In the lab, Mn3SnC (Pm-3m) shows a saturation moment per atom of 0.42 μB (perovskite, ferromagnetic, per Mn atom). Mn3SnC (Pm-3m) was studied in DFT-r2SCAN, where its magnetic moment equals 0.00 μB per atom.
Cu$_{3}$MgRh$_{2}$O$_{6}$ (C2/m) was studied in DFT-r2SCAN (remark: the magnetic order is undecided), where its largest atomic moment equals 0.11 μB, its magnetisation equals 0.06 T, its size of the spin polarisation at Fermi level equals 45 % and its lead of parallel spins over the best other order equals 1 meV per magnetic atom.